| formula | space group | system | functional | remark | electron work function [eV] |
|---|---|---|---|---|---|
| AuPt(100) slab | Cmmm | film 9.7 angstroms in thickness | HSEsol | - | 5.12 |
| GaIrY(001) slab | Pnma | film 3.8 angstroms in thickness | PBEsol | - | 2.80 |
| ZrGe3 | Cmcm | (001) surface, 7.6 Å film | r2SCAN | - | 4.36 |
| NiPt₂Fe₂Mn(110) slab | P4/mmm | film 3.8 angstroms in thickness | r2SCAN | not the ground state; doubtful | 4.79 |
| GaZn₂LaGe(010) slab | Imm2 | film 8.6 angstroms in thickness | r2SCAN+SOC | - | 3.93 |
| Al₂CuRu(110) slab | Fm-3m | film 10.5 angstroms in thickness | HSE06 | - | 4.77 |
| Zr2CoNiSb2 | I-42d | (110) surface, 6.4 Å film | BEEF-vdW | - | 4.18 |
| CaPtAl | P4/nmm | (100) surface, 8.4 Å film | MS0 | - | 3.46 |
| Ni₄Nb(001) slab | Imma | film 12.2 angstroms in thickness | LDA | - | 5.12 |
| In₅NiPd₄(110) slab | P4/mmm | film 4.5 angstroms in thickness | PBEsol | - | 4.54 |
| RhIr₃(111) slab | Pm-3m | film 13.2 angstroms in thickness | HSE06 | - | 5.39 |
| PdZr₂Se₆(001) slab | C2/m | film 10.1 angstroms in thickness | HSE06 | doubtful: this k-mesh is coarse for a metal | 6.54 |
| CrCo5Al4 | P4/mmm | (110) surface, 6.0 Å film | r2SCAN | doubtful | 4.87 |
| Ag₃SiTe₄(100) slab | I-42m | film 9.2 angstroms in thickness | PBEsol | doubtful: the cells may differ in a second way, such as a distortion that only some of them made, so their differences needn't come from the stated change | 4.39 |
| SnIrLa(10-10) slab | P-62m | film 12.9 angstroms in thickness | r2SCAN | - | 2.75 |
| Pt₂FeZr₅(100) slab | Pbam | film 10.7 angstroms in thickness | PBEsol | - | 3.26 |